DFT results

| compound | system | method | ground-state Bader charge of Si [e] | Δq_Bader(Si) relative to the pristine bulk [e] |
|---|---|---|---|---|
| low quartz (SiO2) | S_O-S_O associate, charge +2, atom: Si with 3 O at 1.58 to 1.59 Å and 1 S at 2.32 Å, 2.3 Å from the defect | r²SCAN | 3.12 | -0.11 |